| compound | space group | system | method | remark | result |
|---|---|---|---|---|---|
| Si dangling bond (backed by two Si and one O) with added OH near the interface of HfO2/SiO2 on Si(001) | - | 0.5 Å into the silicon from its lower (001) interface with SiO$_2$ (interface 4) | HISS | one site in one model; the site was built around H, so may be tight; a lower structure may be missing; not checked against measurements | passivation reaction energy (exothermic negative), exchanging atoms with O$_2$ and H$_2$ gas molecules, Fermi level at mid-gap of silicon -5.03 eV; passivation energy with H$_2$O, releasing 1/2 H$_2$ (negative if exothermic, Fermi level at Si midgap) -2.27 eV |
| uncovered (111) face of iridium | - | band of the up-and-down vibration of H bonded to three Ir (one mode per cell) at the reacting site after the step Me* → CH2* + H* (earlier: Me is adsorbed alone), in-plane cell area of 1.0 nm² | r2SCAN+rVV10 | not checked against measurements; other bonds also changed, which the equation doesn't show; the product may have lower forms | absolute IR intensity A per cell (E-field perpendicular to the surface) 0.4 km/mol |
| homogeneous gas reaction in which HfI$_4$ and BCl$_3$ swap ligands to yield HfClI$_3$ and BCl$_2$I | - | - | r2SCAN-D4//ωB97X-D3(BJ) | not checked against measurements | singlet TS enthalpy at 298 K with respect to the isolated reactants (step 1 of 2) 19.5 kJ mol⁻¹ |
| tantalum at the Σ7 (321)[$\bar{1}$11] symmetric tilt grain boundary in fcc copper | - | Cu substitutional site, 3.0 Å off the boundary plane, 1 solute/0.96 nm² | DFT-r2SCAN | this method missed its lab check | segregation energy from substitutional solution in bulk copper (negative when the solute is bound) -0.39 eV |
| Al3 Nb1 | I4/mmm, No. 139 | point defect Ti$_{Nb}$ | DFT-r2SCAN | - | Bader charge on Ti 0.82 e; atomic magnetic moment of titanium 0 μB; defect relaxation volume -0.2 Å^3; closest Ti-Al contact 2.69 Å |
| monoclinic HfO$_2$ | P2$_1$/c, No. 14 | S$_{O}$-Al$_{Hf}$ associate, charge 0, spin 1/2, on the O site with 3 Hf at a mean 2.08 Å, about C1 symmetry, nucleus: O with 1 Al at 2.09 Å, 2 Hf at 2.10 to 2.11 Å and 1 S at 2.28 Å, 2.28 Å from the atom with the most spin | DFT-HSE06 | this charge is never the stable one | net p-electron spin within the atom's projector augmented-wave sphere 0.296 electrons |
| In-Zn-O in the amorphous phase (In:Zn at. ratio 5:1) | - | H atom (of a hydroxyl; nearest O at 0.996 and 1.64 Å; its O has In at 2.28 Å (which has 6 O), In at 2.29 Å (6 O), In at 2.45 Å (6 O)) at interstitial H (charge -1; as a hydroxyl; nearest metals In at 2.6 Å, In at 2.8 Å, In at 2.8 Å, In at 2.8 Å and In at 2.8 Å) | DFT-r2SCAN | such values missed their lab check, which had only other elements; a learned potential made the glass; it may ionize in a larger cell; metals trap two of the electrons, and in HSE06 such forms are almost never as stable as charge +1; includes a lasting rearrangement of the glass | ²H quadrupole coupling constant C_Q 0.202 MHz; EFG tensor asymmetry 0.02 |
| In-Ga-O in the amorphous phase (In:Ga at. ratio 3:1) | - | no defects | HSE06 on r2SCAN geometries | such values missed their lab check; a learned potential made the glass | ¹⁷O ⟨abs(C_Q)⟩ (mean over 8 quenched cells) 3.62 MHz; mean ¹⁷O QCC magnitude (C_Q, lowest of 8 quenched configurations) 3.27 MHz; highest per-sample mean magnitude of the ¹⁷O nuclear quadrupole coupling constant C_Q across 8 quenched samples 3.85 MHz; 1σ quench-to-quench scatter of the mean absolute C_Q of ¹⁷O (8 quenched samples) 0.19 MHz; gallium-71 mean absolute C_Q (average of 8 quenched samples) 16.8 MHz; average magnitude of the ⁷¹Ga quadrupole coupling constant C_Q, minimum of 8 quenched samples 15.0 MHz |
| bixbyite In2O3 | Ia-3 | Ga on In's site next to a vacancy of In, on the In site with 6 O neighbours at a mean 2.19 Å and the In site with 6 O neighbours at a mean 2.19 Å, net spin 0 μB at charge -1 and 1 μB at charge -2, in a metastable form at charge -1 | HISS | a lower electronic state was found; one charge is never the lowest (negative U); one vibration describes it poorly; the host also self-traps holes; such barriers missed their lab check, and real ones can be far lower | height of the crossing point above the initial-state minimum in the configuration coordinate diagram, hole capture at q = -2 0.27 eV |
| reactant complex (RC) for PtF$_6$ + CH$_3$C(O)OH → Pt(CH$_3$C(O)O)F$_5$ + HF (protolysis, gas phase) | - | spin multiplicity 3 | ωB97M-V//ωB97X-D3(BJ) | not checked against measurements; strong spin-orbit coupling is left out | enthalpy change from the free reactants at 298 K -138.5 kJ mol⁻¹ |
| O1 Zn1 | - | Li$_{Zn}$-In$_{Zn}$ associate, most stable geometry for each charge state | DD-r2SCAN | not checked against measurements | algebraically smallest eigenvalue of P$_{ij}$, the elastic dipole tensor, in the 0 charge state (positive if the crystal expands) 1.5 eV; intermediate eigenvalue of the elastic dipole tensor in charge state 0 (positive for lattice expansion) 3.9 eV; elastic dipole tensor, max. principal value (q = 0, > 0 for expansion) 4.2 eV |
| monoclinic ZrO2 | P21/c | Sr on Zr's site next to a vacancy of O, charge -1, spin 1/2, on the O site with 3 Zr at a mean 2.09 Å, about C1 symmetry, nucleus: Zr with 7 O at 2.04 to 2.29 Å, 3.53 Å from the atom with the most spin | PBEsol on HSE06 geometries | hardly checked against measurements for such a metal; much of the isotropic part may be the PAW potential's error; the isotropic part is numerically unsure by about 3 MHz; the orbital term is left out, and may be large; the isotropic part lacks core polarization | a$_{iso}$(⁹¹Zr) -10.6 MHz |
| first intermediate of Ge-Si bond rupture in Ge(SiH$_3$)$_2$(OH)-SiH$_3$ (cluster representation of SiGe) by OH⁻ and N(CH$_3$)$_4$⁺ in water | - | 3 further explicit waters, etchant at 1 mol/L, its parts already together, associative path; at this point: adduct | B3LYP-D4/C-PCM | - | r(Ge–Si_leaving) 2.390 Å |
| Si2 Ta1 | P6$_2$22, No. 180 | freestanding 0.37-nm-thick (10$\bar{1}$0)-oriented thin film, [0001] transport at 300 K, 5-atomic-layer slab with two Si-terminated surfaces, each cleaved 0.66 Å above the underlying Si layer | PBEsol on rescaled r2SCAN geometries | not checked against measurements | ballistic conductance per unit width 2.13 G₀/nm; ballistic conductance per unit cross-sectional area 0.450 ×10¹⁵ S/m²; per-area ballistic conductance ratio (G/A)/(G/A)_bulk 1.31; fraction of bulk conductivity at the same constant scattering time 1.30 |
| SiH2I adsorbed on Si-terminated MnP-type RhSi(011) (axes b < a < c) precovered with 4.4 CH2CHCH2 per nm² | - | in-plane cell area 1.58 nm² | rev-vdW-DF2 | the layer rearranges into a higher form than its reference, and a lower one may exist | Bader net charge Q$_{ads}$ 0.17 e; adsorbate-induced work function change 0.09 eV; maximum harmonic vibrational wavenumber of the adsorbate 2127 cm^-1 |
| alpha-Al2O3 | R-3c | Cl on O's site next to La on Al's site, charge 0, spin 1/2, about C1 symmetry, nucleus: O with 3 Al at 1.82 to 1.86 Å and 1 La at 2.17 Å, 2.17 Å from the atom with the most spin | DFT-HSE06 | this charge is never the stable one | oxygen-17 hyperfine interaction tensor eigenvalue closest to zero -71.7 MHz; ¹⁷O HFC principal value A$_{ii}$ (second largest in magnitude) -72.6 MHz; ¹⁷O A-tensor eigenvalue of largest magnitude -89.9 MHz; core contribution to the ¹⁷O Fermi contact term 2.93 MHz |
| H-terminated Ge(111) (one H per surface Ge atom) | - | etch step (*Ge)GeH2F + HF(g) → *GeH + GeH2F2(g) (HF breaking the last Ge-Ge back bond), simulation cell of 1.25 nm² | r2SCAN+rVV10 | not checked against measurements | ΔE$_{ads}$ prior to reaction (< 0 when bound) -0.44 eV; reaction energy from separated reactants to separated products -0.04 eV; energy of the adsorbed products relative to the separated reactants -0.18 eV; desorption energy of the gas-phase product 0.14 eV |
| SiO2 on Si0.5Ge0.5(001) strained to Si | - | interstitial H (charge -1; 3.3 Å into the Si0.5Ge0.5 from the interface; nearest its centre are H at 0.0 Å, Si at 1.7 Å and Si at 2.3 Å) in a stack | PBEsol on HSE06 geometries | atoms' shifts narrowly missed their lab check; one small model of the interface; the alloy is an ordered stand-in | defect-induced Si 2p BE shift in the initial-state approximation (one atom, 2.7 Å from the defect center) -0.53 eV; defect-induced Ge 2p BE shift in the initial-state approximation (one atom, 2.8 Å from the defect center) -0.31 eV; defect-induced Si 2p BE shift in the initial-state approximation (one atom, 2.8 Å from the defect center) -0.29 eV; defect-induced Si 2p BE shift in the initial-state approximation (one atom, 3.1 Å from the defect center) -0.25 eV; defect-induced O 1s BE shift in the initial-state approximation (one atom, 3.4 Å from the defect center) -0.85 eV; defect-induced O 1s BE shift in the initial-state approximation (one atom, 3.6 Å from the defect center) -0.42 eV |
| amorphous mixed oxide of indium, gallium and zinc in the atomic proportions 2:1:3 | - | O atom (bonded to 2 In and 2 Zn; 3.07 Å from the defect) at interstitial H (charge +1; as a hydroxyl; nearest metals Ga at 2.2 Å, Zn at 2.4 Å, Zn at 2.6 Å, Ga at 2.9 Å and In at 2.9 Å) | DFT-r2SCAN | such values missed their lab check; a learned potential made the glass; the sign means little, as η is near 1 | ¹⁷O quadrupole coupling constant (C_Q) -2.41 MHz; EFG tensor asymmetry 0.95 |
| uncovered (0001) face of ruthenium | - | band of the antisymmetric C-H stretch of CH2 bonded to C and three Ru (one mode per cell) at the reacting site before the step ZnEt* → Zn* + Et* (earlier: ZnEt2 dissociates at its bond to Et), in-plane cell area of 1.0 nm² | DFT-PBEsol | such values missed their lab check in r2SCAN+rVV10 | ν̃_harm 2173 cm^-1 |
| initially bare NiSi(010) surface (Pnma, shortest axis b) at an adsorbed O coverage of 21.3 nm⁻² | - | surface area of 1.13 nm² per cell | RPBE//r2SCAN+rVV10 | a rebuilt layer, which a real surface needn't reach; the starting surface has a lower form | electron work function 5.22 eV; work function shift with respect to the unmodified surface 0.68 eV |
| first transition state in the aqueous oxidation of the Ge-H bond of Ge(GeH3)(OH)2-H (a cluster model of germanium) by H2O2 | - | 3 further explicit waters, etchant at 1 mol/L, multistep oxidation; at this point: Ge-O forms and 2 H transfers | ωB97M-V/SMD//B3LYP-D4 | - | bond order (Wiberg) of the Ge–H linkage to the departing fragment 0.89; q$_{IAO}$(central Ge) 1.00 e; intrinsic atomic orbital (IAO) charge of the departing hydrogen -0.12 e; Wiberg bond index (WBI) for the incipient Ge–O bond 0.36 |
| H interstitial in amorphous In-Sn-Zn-O (In:Sn:Zn = 3:1:2) | - | independent structural model 2 with 145 atoms | HISS | a learned potential made the glass; not checked against measurements | (+1/-1) transition level below the conduction band minimum (most stable site for each charge state, hydride only for charge -1) -0.79 eV; energy separation E$_C$ − E$_T$ for the +1/-1 transition between the lowest-energy sites of the two charge states -0.42 eV |
| rock salt AlN with B on 4.17% of the cation sites and La on 4.17% of the cation sites | - | stress-free, one quasi-random Al44B2La2N48 cell | HSE06 on r2SCAN+rVV10 geometries | the same calculation in r2SCAN+rVV10 missed its lab check | energy relative to the wurtzite phase 410.6 meV per formula unit |